Within hybrid DFT (HSE06), Cd_Ga in GaMg2O6Pt (R3, no. 146) (1 in every 4 substituted) is found to have a density of states within about 0.4 eV of the Fermi level of 0.251 states/eV per atom.
Within r2SCAN+D3(BJ)-ATM, neutral V_Si in As4Cd2SiSn (I-42m, no. 121) (32-site supercell) is found to have a density of states within about 0.4 eV of the Fermi level of 0.339 states/eV per atom.
Neutral V_Sn (9-fold site) in PdSn3Sr (I4mm, no. 107) (25-site supercell) was studied in DFT (PBEsol), where its density of states within about 0.4 eV of the Fermi level equals 0.372 states/eV per atom.
Within DFT (r2SCAN), I_S (site 1 of 2) in CS3Y4 (I4/mmm, no. 139) (1 in every 12 substituted) is found to have a density of states within about 0.4 eV of the Fermi level of 0.315 states/eV per atom.
Within DFT (PBEsol), Y3Ag2Al (C2/m) is found to have a density of states within about 0.4 eV of the Fermi level of 0.808 states/eV per atom, a shear modulus (Hill average) of 28.81 GPa, a Young's modulus (Hill average) of 76.39 GPa, a Poisson's ratio (Hill average) of 0.326, a longitudinal speed of sound in a polycrystal of 4.269 km/s and a transverse speed of sound in a polycrystal of 2.171 km/s.
Ta substituting for Nb in K3ZrNb2O9 (P-3m1) (1 in 6) was studied in BEEF-vdW, where its density of states within about 0.4 eV of the Fermi level equals 0.410 states/eV per atom.
Within AM05, Ge substituting for Sn in MnCo2Sn (P4/mmm) (12.5% Ge) is found to have a density of states within about 0.4 eV of the Fermi level of 0.583 states/eV per atom, a spin polarisation near the Fermi level of 26.21 %, a net spin moment of the cell of 40.02 μB and a largest spin moment on one atom of 3.155 μB.
Al5Mn2Sc (I4/mmm, no. 139) was studied in LDA (VWN), where its density of states within about 0.4 eV of the Fermi level equals 0.534 states/eV per atom, its spin polarisation near the Fermi level equals -15.84 % and its largest spin moment on one atom equals 2.321 μB.
Within optB86b-vdW, neutral V_Sr (site 2 of 2) in Al2NbO9Sr3 (P-3m1, no. 164) (45-site supercell) is found to have a density of states within about 0.4 eV of the Fermi level of 0.456 states/eV per atom.
FeNi2Pt (I4/mmm, no. 139) was studied in DFT (r2SCAN), where its density of states within about 0.4 eV of the Fermi level equals 0.723 states/eV per atom, its spin polarisation near the Fermi level equals -63.72 % and its largest spin moment on one atom equals 3.278 μB.
Within GFN1-xTB (tight binding), neutral Nb_Mo in MoNbS6W (P3m1, no. 156) (36-site supercell) (remark: doubtful: it relaxed to a cell whose proportions differ from the given one's by over 8%) is found to have a density of states within about 0.4 eV of the Fermi level of 0.538 states/eV per atom.
Si substituting for Al in Sr3Al2SnO9 (P-3m1) (16.7% Si) was studied in HISS (remark: doubtful: the average over energy may be far from the value at the Fermi level itself, and can even change the other way), where its density of states within about 0.4 eV of the Fermi level equals 0.364 states/eV per atom.
InS2Sc4Se (P2/m, no. 10) was studied in r2SCAN+SOC, where its density of states within about 0.4 eV of the Fermi level equals 0.465 states/eV per atom.
Within DFT (PBEsol), Mg2Zr4CN (P-3m1) is found to have a density of states within about 0.4 eV of the Fermi level of 0.690 states/eV per atom.
Within DFT (r2SCAN), neutral C_i in MnPdPt14 (P4/mmm, no. 123) (32-site supercell) is found to have a density of states within about 0.4 eV of the Fermi level of 1.141 states/eV per atom, a spin polarisation near the Fermi level of 2.43 %, a net spin moment of the cell of 10.55 μB and a largest spin moment on one atom of 4.158 μB.
Within hybrid DFT (HSE06), As_P in Fe2LaNP (Cmcm, no. 63) (1 in every 6 substituted) (remark: doubtful: it relaxed to a cell whose proportions differ from the given one's by over 8%) is found to have a density of states within about 0.4 eV of the Fermi level of 0.173 states/eV per atom, a spin polarisation near the Fermi level of -68.09 %, a net spin moment of the cell of 41.43 μB and a largest spin moment on one atom of 3.244 μB.
Cs_Ba in BaPt4Si4 (I4/m, no. 87) (1 in every 4 substituted) was studied in hybrid DFT (HSE06), where its density of states within about 0.4 eV of the Fermi level equals 0.151 states/eV per atom.
Within rVV10, Os_Fe in FeO4Ti (I-4m2, no. 119) (1 in every 5 substituted) (remark: doubtful) is found to have a density of states within about 0.4 eV of the Fermi level of 0.442 states/eV per atom, a spin polarisation near the Fermi level of -56.90 %, a net spin moment of the cell of 11.91 μB and a largest spin moment on one atom of 2.786 μB.
Sb_Mg (11-fold site) in β′-Mg9Si5 (1 in every 18 substituted) was studied in DFT (r2SCAN), where its density of states within about 0.4 eV of the Fermi level equals 0.131 states/eV per atom.
Mg2Pd3Pt (Cmmm, no. 65) was studied in SCAN+rVV10, where its density of states within about 0.4 eV of the Fermi level equals 0.489 states/eV per atom.
As_Si in AgPt5Si (P4/mmm, no. 123) (1 in every 4 substituted) was studied in optB86b-vdW, where its density of states within about 0.4 eV of the Fermi level equals 0.729 states/eV per atom.
Within SG4, a neutral S-on-As antisite (site 1 of 2) in Sc6As3PS2 (C2/m) (36-atom cell) is found to have a density of states within about 0.4 eV of the Fermi level of 0.330 states/eV per atom.
Cr_Ge in Ge2Hf3 (P4/mbm, no. 127) (1 in every 12 substituted) was studied in DFT (PBEsol), where its density of states within about 0.4 eV of the Fermi level equals 0.681 states/eV per atom.
Within DFT (r2SCAN), Ge2LaMgPt (I-4m2, no. 119) is found to have a density of states within about 0.4 eV of the Fermi level of 0.248 states/eV per atom.